Simulation summary

When Co2InAlO5 [P63/mmc] is calculated with PBE+U, the net magnetization is 0.00 μB/atom.
We ran WC on tetragonal AlAsCo2La2 [P4mm] and found that its net magnetization is 0.15 μB/atom.
We ran optB86b-vdW on cubic CoRu2 [Fm-3m] and found that its net magnetization is 0.50 μB/atom.
We ran DFT (PBE) on cubic Co4TaV [F-43m] (remark: doubtful) and found that its net magnetization is 0.00 μB/atom.